AgSbGa2S5, 2D sheet, -1% in-plane biaxial strain
functional: DFT (PBEsol)
remark: doubtful
vacuum work function: 4.0 eV

Ta3TeSeS4, 2D sheet
functional: DFT-LDA
remark: doubtful
vacuum work function: 4.9 eV

TiCl3, 2D sheet, +4% uniaxial strain along the shortest lattice vector, other dimensions fixed
functional: WC
vacuum work function: 5.1 eV

CuCl2, 2D sheet
functional: r2SCAN meta-GGA
vacuum work function: 6.6 eV

TaWS2Se2, 2D sheet
functional: HSE06 hybrid DFT
remark: doubtful
vacuum work function: 5.9 eV

MoTe2, sheet, +1.6% biaxial strain in its plane
functional: mBEEF
vacuum work function: 4.9 eV

Nb2S3Te, 2D sheet, uniaxial strain of -0.8% parallel to the shortest primitive vector
functional: r2SCAN meta-GGA
remark: doubtful
vacuum work function: 5.9 eV

ZrSiTe, 2D sheet
functional: r2SCAN meta-GGA
remark: doubtful
vacuum work function: 4.9 eV

TaTiS2Se2, 2D sheet
functional: HSE06 hybrid DFT
remark: doubtful
vacuum work function: 6.0 eV

ZrReS4, 2D sheet, using the MoReS4 cell parameters
functional: r2SCAN meta-GGA
vacuum work function: 5.9 eV

AmOCl, 2D sheet
functional: r2SCAN meta-GGA
remark: doubtful
vacuum work function: 5.5 eV

InC12, 2D sheet
functional: r2SCAN+rVV10
remark: doubtful
vacuum work function: 3.5 eV

SnGeTe4, 2D sheet
functional: PBEsol+D3
vacuum work function: 5.0 eV

Hf3TiTe8, 2D sheet
functional: r2SCAN meta-GGA
remark: doubtful
vacuum work function: 4.9 eV

ReMoS4, 2D sheet
functional: DFT-LDA
vacuum work function: 4.7 eV

WMo2ReS8, 2D sheet, uniaxial strain of +1% parallel to the shortest primitive vector
functional: r2SCAN+rVV10
vacuum work function: 4.3 eV

Zr4Se3Te5, 2D sheet
functional: DFT (PBEsol)
remark: doubtful
vacuum work function: 4.9 eV

Na3Ga3Se4Te2, 2D sheet
functional: DFT-LDA
remark: doubtful
vacuum work function: 5.5 eV

WReSeS3, 2D sheet, +2% uniaxial strain along the shortest lattice vector, other dimensions fixed
functional: TASK
remark: doubtful
vacuum work function: 3.9 eV

TaS2, 2D sheet, +2.4% in-plane uniaxial strain perpendicular to the shortest lattice vector
functional: DFT (PBEsol)
vacuum work function: 6.0 eV

H2CoO2, 2D sheet, FM configuration
functional: mBEEF
vacuum work function: 2.4 eV

Ti2SSe3, 2D sheet
functional: DFT (PBEsol)
vacuum work function: 5.4 eV

TaSSe, sheet
functional: DFT (PBEsol)
remark: doubtful
vacuum work function: 5.7 eV

SnTiS2Se2, 2D sheet
functional: DFT (PBEsol)
vacuum work function: 5.8 eV

WSO6, 2D sheet
functional: DFT (PBEsol)
remark: doubtful
vacuum work function: 9.2 eV

Ge2S3Te, sheet, +1.6% biaxial strain in its plane
functional: DFT-LDA
vacuum work function: 5.5 eV

GeBiGaTe4, 2D sheet
functional: DFT (PBEsol)
remark: doubtful
vacuum work function: 4.7 eV

GeSeTe, 2D sheet
functional: HSE12s
remark: doubtful
vacuum work function: 5.5 eV

ZrSnSSe3, sheet, -1% uniaxial strain in its plane, at right angles to a shortest lattice vector
functional: DFT-LDA
remark: doubtful
vacuum work function: 6.0 eV

NbMoTe4, 2D sheet
functional: DFT (PBEsol)
vacuum work function: 4.8 eV

ZrSnSe4, 2D sheet, +0.5% in-plane biaxial strain
functional: DFT-LDA
remark: doubtful
vacuum work function: 6.2 eV

FeCoPI, 2D sheet, +2% in-plane biaxial strain
functional: DFT-LDA
remark: doubtful
vacuum work function: 3.3 eV